Compound & Space group & Method & Remark & Total magnetic moment per atom [Bohr magnetons per atom] \\
\hline
LiSr8Cu3(AsO4)7(SO4) & P1 & r²SCAN+U & the magnetic order is undecided & 0.0 \\
hexagonal As$_4$O$_6$ & #194 & r²SCAN+rVV10 & - & 0.0 \\